Simulation summary

[r2SCAN+SOC] orthorhombic HfAgInSn in Pmmm: volume = 20.7 Å³/atom